Calculated properties

The ($\bar{1}$11) facet of triclinic Gd$_3$AlO$_6$ [P$\bar{1}$, #2] was studied in r²SCAN, where its surface energy equals 0.88 J/m2.